Within rev-vdW-DF2, Nb3Te2 (I4/mmm) is found to have a magnetic moment of 0.0 μB/atom.
Within LDA, MgB2O4 (C2/c) is found to have a K0 of 177 GPa.
Within r²SCAN, of the electrons alone, at long wavelengths, Ruddlesden–Popper Sr3Ti2O7 (I4/mmm) is found to have a refractive index of 2.214 and an optical birefringence of 0.044.
CdBe4Te5 (I-4m2) was studied in DD-r²SCANH with spin-orbit coupling, where its DD-r²SCANH direct–fundamental gap difference Eg,dir − Eg equals 0.00 eV.
a (110)-oriented AgInS2 surface (Pna21) was studied in r²SCAN+rVV10, where its surface energy γ equals 0.6 J m-2.
Cu2Se3 (Fdd2) was studied in r²SCAN+rVV10, where its E_f equals -0.1 eV/atom.
Within HSE06, CaGa2S4 (P21/c) is found to have a computed band gap Eg of 4.0 eV. Experimentally, CaGa2S4 (orthorhombic, Fddd) has a band gap of 4.2 eV.
Hg4ZnS5 (R3m) was studied in HSE06, where its computed band gap Eg equals 0.7 eV.
Within r²SCAN+rVV10, a (11-2)-oriented In2Sn surface (C2/m) is found to have a surface energy γ of 0.4 J m-2.
Within r²SCAN+rVV10, Ga4Se3S (P63mc) is found to have a r2SCAN phonon thermal conductivity in the a direction at 300 K from Boltzmann transport theory of 25.20 W/m·K, a lattice thermal conductivity along the b axis at 300 K (BTE, r2SCAN) of 25.20 W/m·K, a c-axis lattice thermal conductivity at 300 K from the Boltzmann transport equation with r2SCAN of 0.94 W/m·K, a thermal-conductivity-weighted median phonon mean free path at 300 K from r2SCAN BTE calculations of 108.5 nm, an isotope-pure κph at T = 300 K, averaged over directions (BTE, r2SCAN) of 18.09 W/m·K and a r2SCAN BTE 4ph share of heat-carrying phonon scattering at T = 300 K of 9.0 %.
SrLu2O4 (Cmcm) was studied in r2SCAN, where its maximum directional lattice thermal conductivity at 300 K from the Boltzmann transport equation with r2SCAN equals 12.42 W/m·K and its lattice thermal conductivity enhancement on isotopic purification at 300 K (r2SCAN) equals 0.2 %.
Ge2TeSe (Pm) was studied in r²SCAN+rVV10, where its E_f equals -0.1 eV/atom.